Calculations on antifluorite Na2Se (Fm-3m) with HSE yield a net spin moment of 0.00 μ_B/atom.

With r2SCAN+rVV10, we obtain for K2PdSr2 (P-3m1) a net spin moment of 0.00 μ_B/atom.